HCl on Si-terminated tetragonal MoSi₂(112) in the presence of preadsorbed chlorine (3.2 × 10¹⁴ atoms/cm²), 1.24 nm² of surface per periodic cell | RPBE//rev-vdW-DF2 (remark: the same calculation in rev-vdW-DF2 missed its lab check on clean surfaces) | adsorption energy (negative values indicate binding): -0.03 eV | change in E_ads with respect to the pristine surface (positive = less strongly bound): -0.04 eV
HCl on the SiCl-modified CoSi₂(111) slab (silicon termination, initial SiCl surface density 5.4 per nm²), 1.12 nm² of surface per periodic cell | RPBE//rev-vdW-DF2 (remark: the same calculation in rev-vdW-DF2 missed its lab check on clean surfaces) | adsorption energy (negative values indicate binding): 0.11 eV | change in E_ads with respect to the pristine surface (positive = less strongly bound): 0.11 eV
HfF₄ adsorbate on a hydroxylated monoclinic HfO₂(-111) surface with terminal and bridging OH coverages of 2.3 and 2.3 per nm², respectively, molecular adsorbate, areal density 0.76 nm⁻² | rev-vdW-DF2//r2SCAN+rVV10 (remark: not checked against measurements) | E_ads (negative for stable adsorption): -2.94 eV
SO2 adsorbed on amorphous SiO2 with 4.1 OH per nm², coverage 0.69 per nm², intact | ωB97M-V//r2SCAN+rVV10 (remark: the same calculation in r2SCAN+rVV10 missed its lab check; one small patch, and a learned potential made the glass; the surface is metastable, as it has a lower form; at best metastable, as a reacted form is lower in r2SCAN+rVV10) | E_ads (negative for stable adsorption): -0.62 eV